DFT results

| Compound | Space group | Method | Result |
|---|---|---|---|
| GaCr4S8 | F-43m, no. 216 | DFT-r2SCAN | net magnetic moment 0.85 μB/atom |
| Ac2ThSnSe3 | Cc | r2SCAN+rVV10 | density 8.40 g/cm³; energy above competing phases 103 meV/atom; cohesive energy 5.45 eV/atom |
| Ba3Pt5Ga6 | P-62m, no. 189 | DFT-r2SCAN | volume 24.4 Å³/atom |
| CrO | I4/mmm, no. 139 | DFT-r2SCAN | volume 10.2 Å³/atom |